- orthorhombic Mg2O4Pd (Cmmm, #65), (010) face, top layer a half layer of PdO2, then O, from the bulk band edges: r2SCAN electron affinity 4.7 eV
- NaCu2(SeO4)2(OH)2 (C2/m), (20-1) surface, ending in O over O, Se and H, from the bulk band edges: HSE06 electron affinity 7.7 eV
- rhombohedral F6GaMo (R-3, #148), (01-12) face, top layer F, then 2 F, from the bulk band edges: r2SCAN+U electron affinity 4.5 eV
- triclinic CuF6Zr (P-1, #2), (010) face, top layer F, then 2 F, from the bulk band edges: r2SCAN electron affinity 6.8 eV